clean Ru(0001), tetrakis(tert-butoxo)hafnium adsorbed on a full inhibitor layer of pyridine (bound by pyridine → pyridine*; 2.5 per nm²), less one molecule per cell,, cell footprint 1.57 nm² / optB88-vdW//r2SCAN+rVV10 (remark: not checked against measurements) / molecular adsorption energy (negative if bound) -1.23 eV
LiIr (#187), (0001)-oriented single crystal, current direction [11-20], completely diffuse boundary scattering at the surfaces / r2SCAN + a Boltzmann size-effect model (remark: not checked against measurements; its bulk resistivity comes from a calculation that missed its lab check) / thin-film resistivity at 295 K (5 nm thick) 6.89 μΩ cm / thin-film resistivity at 295 K (10 nm thick) 6.64 μΩ cm / thin-film resistivity at 295 K (20 nm thick) 6.51 μΩ cm
amorphous InGaZnO4 of low density (4.75 g/cm³), O atom (bonded to 3 Zn at 1.84 to 1.96 Å), defect-free, quenched sample 6 / r²SCAN (remark: such values missed their lab check; a learned potential made the glass) / quadrupole coupling C_Q of ¹⁷O 4.64 MHz / field-gradient asymmetry η 0.45
CpRh(CO)2/purge/O2/purge/H2/purge sequence for thermal ALD of Rh on Rh(111), doses: 10 Pa for 2 s then 100 Pa for 10 s then 100 Pa for 10 s, with 5 s purges / a mean-field microkinetic model on r2SCAN+rVV10//rev-vdW-DF2 (worse than guessing on published processes) (remark: this model missed its lab check; the model has no sink for the precursor's carbon, so any that stays limits growth; the slab's lower magnetic state isn't used; self-limited growth) / net Rh growth per cycle (200 °C) 4.3 atoms/nm² / net Rh growth per cycle (300 °C) 9.9 atoms/nm² / net Rh growth per cycle (400 °C) 6.3 atoms/nm²
gas-phase reaction Co(SiH3)(CO)4 → Co(SiH3)(CO)3 + CO / a collision-limit estimate on ωB97M(2)//PBE0-D3(BJ) (remark: not checked against measurements) / log10 of an upper bound on the high-pressure rate constant in s⁻¹ (200 °C) -0.2 / log10 of an upper bound on the high-pressure rate constant in s⁻¹ (300 °C) 3.0 / log10 of an upper bound on the high-pressure rate constant in s⁻¹ (400 °C) 5.3
low quartz (SiO2), Hf–H defect pair (Hf_Si–H_i), charge 0, spin 1/2, about C1 symmetry, nucleus: O with 2 Si at 1.61 to 1.62 Å, 2.33 Å from the atom with the most spin, mean of 2 alike / DD-PBE0 on HSE06 geometries (remark: this charge is never the stable one) / isotropic ¹⁷O hyperfine coupling a -17.8 MHz / axial ¹⁷O hyperfine coupling b (A∥ = a + 2b) -4.72 MHz / quadrupole coupling eQVzz/h of ¹⁷O -5.42 MHz / net spin on the atom (in its Voronoi cell) 0.024 electrons
dissociative electron attachment to gas-phase AgCl producing Ag⁻ and Cl / ωB97M-V//ωB97X-D3(BJ) (remark: not checked against measurements; unsure, as CCSD(T) disagrees) / thermochemical threshold energy at 0 K 2.24 eV
polar orthorhombic (Pca21) ZrO2 with La on 6.25% of the cation sites and compensating vacancies on 1.56% of the O sites, with the dopants filling adjacent cation planes in turn, normal to the polar phase's b axis, stress-free, Zr30La2O63 cell / LDA / mean static permittivity (at fixed strain) 27.5 / static permittivity along the long axis a (at fixed strain) 22.4 / static permittivity along b (at fixed strain) 28.5 / static permittivity along the polar axis c (at fixed strain) 31.5